Computed values

The reaction [C2H3O2]* + HfCp(NMe2)3 → NMe2* + [C2H3O2]Hf(C5H5)(NMe2)2 (HfCp(NMe2)3 = (cyclopentadienyl)tris(dimethylamido)hafnium) at a full inhibitor layer of acetic acid (bound by AcOH + OH* → C2H3O2* + H2O; 3.4 per nm²) on amorphous SiO₂ with 4.1 OH/nm² (1.45 nm² cell, gas at 10 Pa) was studied in transition-state theory on optB88-vdW//r2SCAN+rVV10 (remark: not checked against measurements; an unconfirmed saddle; one patch of a glass that a learned potential made; the separated products may be too high; the slab has a lower form; with estimated vibrations), where its lg(r_net / s⁻¹) per site, competing pathways excluded, T = 150 °C equals -5.7, its lg(r_net / s⁻¹) per site, competing pathways excluded, T = 250 °C equals -5.6 and its lg(r_net / s⁻¹) per site, competing pathways excluded, T = 350 °C equals -5.5.

Within LAK on r2SCAN geometries, an O atom (bonded to 4 In; 2.96 Å from the defect) at an O vacancy holding one H (charge -1; as H on metal; the missing O was bonded to 3 In and 1 Ga; nearest metals Ga at 1.7 Å, In at 2.4 Å, In at 2.6 Å, In at 2.9 Å and In at 3.4 Å) in amorphous In-Ga-Zn-O (In:Ga:Zn = 3:1:1) (remark: such values missed their lab check; a learned potential made the glass; it may ionize in a larger cell; metals trap two of the electrons, and in HSE06 such forms are almost never as stable as charge +1; includes a lasting rearrangement of the glass) is found to have a ¹⁷O NMR quadrupolar coupling parameter C_Q of 1.30 MHz.

Within GGA-PBEsol, a rutile TiO₂ supercell (16 formula units) with 1 Al substituting for Ti and 1 F for O (lowest arrangement found, stress-free, space group Cm, the ideal rutile cell's axes a ≤ b) (remark: the same calculation in PBEsol on the r2SCAN+rVV10 structure missed its lab check) is found to have an optical relative permittivity parallel to a of 6.73, an ε∞ (E ∥ b) of 6.73 and a clamped-ion dielectric constant in the c direction of 8.14.

Within r2SCAN meta-GGA, an In atom (bonded to 5 O; 2.79 Å from the defect) at interstitial H (charge -1; as a hydroxyl; nearest metals Zn at 2.5 Å, Zn at 2.6 Å, In at 2.6 Å, In at 2.8 Å and Ga at 2.8 Å) in amorphous In-Ga-Zn-O (In:Ga:Zn = 2:1:1) (remark: such values missed their lab check, which had only other elements; a learned potential made the glass; metals trap two of the electrons, and in HSE06 such forms are almost never as stable as charge +1; includes a lasting rearrangement of the glass) is found to have a ¹¹⁵In C_Q of 252 MHz and an asymmetry parameter η of the electric field gradient tensor of 0.70.

the dissociation of adsorbed SiH₃SiH₂ into adsorbed SiH₃ and SiH₂ on the Si-terminated C54 TiSi₂(111) surface was studied in r2SCAN+rVV10//rev-vdW-DF2 (remark: the same calculation in rev-vdW-DF2 missed its lab check), where its ETS − EIS, with the adsorbed reactant as initial state equals 0.24 eV.

Within PBEsol ΔSCF on r2SCAN+rVV10 geometries, a surface Rh atom (bonded to 9 Rh, and to Al of the adsorbate; level with the adsorbate-free surface's top heavy atom; one of 2 alike) beside the adsorbed product of the step AlCl3 → AlCl2* + Cl* on bare Rh(111) (coverage 1.01 per nm²) (remark: its lab check passed, but had no case like this; the product may have lower forms) is found to have a Rh 3d5/2 core-electron binding energy (CEBE) from EF on a scale anchored to one measured line of 306.82 eV and a Rh 3d5/2 core-level shift with respect to the substrate line of -0.40 eV.

Within RPBE on r2SCAN geometries, the antiphase domain boundary on (110) in RuAl intermetallic (Pm3̄m) (with a shift of 1/2[1-11], after sliding sideways from the ideal structure, under 3% compressive strain along the plane's normal, counting the work against that constant stress) (remark: the same calculation in r2SCAN missed its lab check) is found to have a fault energy per unit area of 755 mJ/m².

Within DFT-LDA, an antiparallel bilayer of SnS2 midway between AbC AcB and AbC BaC stacking (under a vertical pressure of 4 GPa, sites lettered from the bottom, anions in capitals) (remark: not checked against measurements) is found to have a relative energy (enthalpy) vs. AbC AcB stacking of 63.14 meV per unit cell and an interlayer distance between facing atomic planes of 2.528 angstrom.

Within RPBE//rev-vdW-DF2, SiBr₃I* → SiBr₂I* + Br* on the Si-terminated (101̄1) surface of hexagonal MoSi₂ (remark: not checked against measurements; the surface itself rearranges) is found to have a reaction energy with each species adsorbed separately of -0.61 eV.

Within scalar-relativistic ωB97M-V, a neutral Ca atom interacting with a neutral Pt atom in vacuum (lowest electronic state found, relative to the separate atoms) (remark: not checked against measurements; lacks spin-orbit coupling, which matters here) is found to have an interaction energy ΔE_int at 1.6 Å of 6.011 eV, an interaction energy ΔE_int at 1.8 Å of 0.254 eV and an interaction energy ΔE_int at 2 Å of -2.030 eV.

CO₂(a) → CO(a) + O(a) on the Al-terminated (110) face of Al₃Ta was studied in harmonic transition-state theory on optB88-vdW//rev-vdW-DF2 (remark: the same calculation in rev-vdW-DF2 missed its lab check on barriers; the saddle has no imaginary mode on a rigid slab), where its log10(kf/s⁻¹) at 200 °C equals 11.4, its log10(kf/s⁻¹) at 300 °C equals 11.7, its log10(kf/s⁻¹) at 400 °C equals 11.8 and its log10 of the reactive sticking probability at 300 °C equals 0.0.

Er incorporated on the Y sublattice (ErY) in YAG (Y₃Al₅O₁₂) was studied in r2SCAN meta-GGA, where its Bader charge on Er for defect charge state q = 0 equals 2.22 e.

Within LAK with a full core hole on r2SCAN geometries, an O atom (neighbours Zn at 2.00 Å (which has 4 O), Zn at 2.01 Å (5 O), In at 2.17 Å (5 O), Zn at 2.20 Å (5 O)) in amorphous In-Zn oxide (In:Zn = 1:3) (defect-free, quenched sample 2, 1 eV broadening, energy scale calibrated to ZnO's measured peak) (remark: not checked against measurements; a learned potential made the glass) is found to have an O K-edge XAS peak cross-section (1st of 3 peaks) of 0.89 Mb, a σ_peak (O K-edge, 2nd of 3 peaks) of 0.88 Mb and a maximum cross-section of the 3rd of 3 peaks in the O K-edge absorption spectrum of 0.38 Mb.

An In atom (bonded to 5 O; 4.00 Å from the defect) at an O vacancy holding one H (charge +1; as H on metal; the missing O was bonded to 2 In and 2 Zn; nearest metals Zn at 1.7 Å, In at 2.5 Å, In at 2.7 Å, Zn at 2.8 Å and Ga at 3.1 Å) in amorphous In-Ga-Zn-O (In:Ga:Zn = 5:1:3) was studied in r2SCAN meta-GGA (remark: such values missed their lab check, which had only other elements; a learned potential made the glass; includes a lasting rearrangement of the glass), where its ¹¹⁵In C_Q equals 119 MHz and its asymmetry parameter η of the electric field gradient tensor equals 0.75.

An O atom (bonded to 2 Ga and 1 Zn; 3.50 Å from the defect) at an O vacancy (charge +2; the missing O was bonded to 3 Ga; nearest metals Ga at 2.3 Å, Ga at 2.3 Å, Ga at 2.6 Å, Ga at 2.8 Å and Ga at 3.5 Å) in amorphous GaZnO_x (Ga/Zn = 5/1) was studied in r2SCAN meta-GGA (remark: not checked against measurements; a learned potential made the glass; without the cell's charged background, about 0.2 eV higher per unit of positive charge; with the core hole its sign may differ), where its initial-state oxygen 1s core-electron binding energy minus its mean value in the film without defects equals 0.16 eV and its initial-state O 1s core-level shift (CLS) from the same atom's binding energy in the pristine structure equals -0.14 eV.

O-deficient, Fe-doped monoclinic Hf₀.₅Zr₀.₅O₂ (P21/c), 18.8% of cation sites holding Fe and 4.69% of O sites empty for charge neutrality (stress-free, one quasi-random Hf13Zr13Fe6O61 cell) was studied in HSE06 hybrid DFT (remark: not checked against measurements; an electronic state is unsure), where its calculated electronic band gap (counting any defect levels) equals 3.38 eV.

Within rev-vdW-DF2//r2SCAN+rVV10, the reaction SiH3Cl → SiH3* + Cl* (opening one of the surface's Si-Si bonds) on Si(100)-(2×1), with one Cl on each dimer atom (1.18 nm² cell) (remark: not checked against measurements) is found to have a ΔE_rxn (separated reactants → adsorbed products) of 1.50 eV.

Within r2SCAN+rVV10, t-phase (P42/nmc) HfO₂ with La and Al dopants on 3.12% and 3.12% of the cation sites and compensating vacancies on 1.56% of the O sublattice (stress-free, one quasi-random Hf30LaAlO63 cell) (remark: not checked against measurements; the tetragonal cell is distorted, and is tetragonal only on average) is found to have an average ion-clamped dielectric constant ε∞ of 4.72.

An O atom (neighbours Ga at 1.84 Å (which has 4 O), Zn at 1.96 Å (4 O), In at 2.16 Å (5 O), Zn at 2.18 Å (5 O)) in reduced-density amorphous InGaZnO₄ (ρ = 5.53 g cm⁻³) (defect-free, quenched sample 6) was studied in LAK ΔSCF on r2SCAN geometries (remark: not checked against measurements; a learned potential made the glass), where its O 1s core-level shift (CLS) from the mean O binding energy in the pristine film equals 0.22 eV.

The reaction H2 → H* + H* (on the surface's metal atoms) on W(110) surface covered by half a monolayer of oxygen on triply coordinated sites in a (2×1) pattern (1.13 nm² cell, gas at 10 Pa) was studied in transition-state theory on r2SCAN+rVV10 (remark: this method missed its lab check on barriers), where its lg(A/s⁻¹) for the forward reaction of the adsorbed reactant, T = 250 °C equals 10.4 and its log k (base 10, k in s⁻¹) for the surface reaction from the adsorbed state at 250 °C equals 9.8.

the gas-phase dissociative ionization e⁻ + GeMe2(vinyl) → GeMe2⁺ + C2H3 + 2 e⁻ was studied in CCSD(T)//ωB97X-D3(BJ) (remark: not checked against measurements), where its thermodynamic threshold (T = 0 K) equals 10.43 eV.

Within CCSD(T)//PBE0-D3(BJ), the gas-phase reaction WF5I → WF5 + I is found to have an enthalpy of bond dissociation at 298 K of 166.6 kJ mol⁻¹.

Cu on In's site in bixbyite In2O3 (Ia-3) (S6-symmetric In site, charge +2, no free-carrier scattering) was studied in HSE06 (partly with r2SCAN force constants) + T-matrix and Boltzmann transport (remark: the same calculation in r2SCAN missed its lab check on dopants that give free carriers; the defect's scattering is probably a little low), where its kL (300 K, defect conc. 1e17 cm⁻³) equals 12.8 W/(m K), its lattice thermal conductivity at 300 K for a defect concentration of 1 × 10¹⁸ cm⁻³ equals 12.7 W/(m K), its lattice thermal conductivity (LTC) with 1 × 10^19 defects/cm^3 at T = 300 K equals 12.6 W/(m K), its phononic thermal conductivity at 300 K with 1 × 10²⁰ defects per cubic centimeter equals 11.6 W/(m K) and its lattice thermal conductivity κL (300 K, 1e21 defects/cm³) equals 7.86 W/(m K).

the aqueous half-reaction [VO(OH)(H2O)4]²⁺ + H⁺ + e⁻ ⇌ [VO(H2O)5]²⁺ was studied in ωB97M-V/SMD//B3LYP-D4 with no outer waters (remark: this method missed its lab check; the method's mean absolute error on like measurements is 0.49 V), where its standard reduction potential E° versus the standard hydrogen electrode equals 1.84 V.